Simulation summary

r²SCAN+rVV10 predicts that CaB4 (P4/mbm) has a ΔEf of -0.47 eV/atom.
r2SCAN meta-GGA gives ZnSnAsP (Cc, monoclinic) a V/N of 23.9 Å3/atom.